Computed values

compound & space group & system & method & remark & calculated min. direct gap [eV] & lab value \\
\hline
K₂CdSiSe₄ & I4̄2m, #121 & at the lattice parameters of K₂CdSiTe₄ & HSE06 & - & 2.719 & - \\
Al4P3As & P-4m2 & -0.8% uniaxial strain along [100] & r²SCAN & - & 1.795 & - \\
CaB2SiO6 & R-3 & - & DD-PBE0 & - & 9.759 & - \\
SiSSe & Cc, #9 & at the lattice parameters of GeSSe & HSE12s & - & 3.844 & - \\
SiBr₄ & I4̄2m, #121 & under an applied pressure of 4 GPa & GW (G0W0@PBEsol) & - & 6.293 & - \\
PbHgSe2 & P3m1 & - & r2SCAN+D3(BJ) & - & 0.587 & - \\
Ca₄As₂ClI & R3̄m, #166 & - & mBEEF & - & 2.375 & - \\
HfSnPtSe₆ & R3, #146 & -1.2% (0001) biaxial strain & HSEsol & - & 1.888 & - \\
Rb₃NbSeTe₃ & R3m, #160 & -2.4% (0001) biaxial strain & evGW0@r2SCAN & - & 2.825 & - \\
Pb₂SrS₃ & Immm, #71 & - & GGA-PBEsol & - & 1.417 & - \\
HP3-SiS₂ & - & - & DD-r2SCANH & - & 4.864 & - \\
LaLu₃O₆ & Pmn2₁, #31 & -1% (100) biaxial strain & GGA-PBEsol & - & 2.399 & - \\
SrZrO₂Se & P4mm, #99 & - & HSE06 & - & 3.964 & - \\
PbHg₂TeSSe & P2₁, #4 & at the lattice parameters of CdHg₂TeSSe & HSE12 & - & 1.939 & - \\
SrTa₂O₆ & P4/mmm, #123 & - & HSE06 & - & 4.170 & SrTa2O6 (orthorhombic, Pnma): band gap = 4.4 eV \\
MgScNO & P4/mmm, #123 & under an applied pressure of 5 GPa & HSE06 & - & 1.939 & - \\
KNaMg₂As₂ & P4mm, #99 & - & r²SCAN & - & 1.560 & - \\
HfSSe & P3m1, #156 & under an applied pressure of 8 GPa & HSE06+D3(BJ) & - & 1.559 & - \\
NaKAuP & Ama2, #40 & - & DD-r2SCANH+SOC & - & 1.673 & - \\
SiCO₂Cl & C2/m, #12 & - & LMBJ & - & 2.428 & - \\
CdHgS2 & C2 & -1.2% biaxial strain in the (010) plane & HSE12 & - & 2.083 & - \\
MgZn₃S₃Se & Amm2, #38 & -2% (001) biaxial strain & PBEsol0 & - & 3.673 & - \\
KLiMgSe₂ & I4̄m2, #119 & - & SCAN0 & - & 4.731 & - \\
wurtzite BeO & P63mc & -2% biaxial strain in the (10-10) plane & DD-RSH-CAM & - & 12.26 & unstrained BeO (wurtzite, P63mc): band gap = 10.59 eV \\
Si₂GeSn & R3m, #160 & +1.6% (0001) biaxial strain & r²SCAN & doubtful: the gap is so narrow that the bands may be crossed or inverted & 0.109 & - \\
BaCN₂ & R3̄m, #166 & - & HSE06 & - & 5.090 & - \\
Al₂PSb & P3m1, #156 & under an applied pressure of 4 GPa & SCAN & - & 0.790 & - \\
Th₂NSbO & P3m1, #156 & - & HSE06 & - & 0.442 & - \\
Pb3SnSe3Te & R3m & - & HSE06 & - & 0.678 & - \\
LaS₂ & P2₁/c, #14 & at the lattice parameters of LaSe₂ & EV93 & - & 1.866 & - \\
K₂HgSiSe₄ & I4̄2m, #121 & - & HSE06 & - & 2.932 & - \\
Ba₂AlNbO₆ & Fm3̄m, #225 & uniaxial strain ∥ [111]: +1% & WC & - & 3.009 & - \\